1. AuPt [Pmmn]: EAM (force field) E − E(CuPt-type) -39.87 meV atom⁻¹
2. AgPd [P-6m2]: EAM (force field) E − E(CuPt-type) 0.740 meV atom⁻¹
3. PtPd [P-6m2]: RPA@r²SCAN E − E(CuPt-type) 77.09 meV atom⁻¹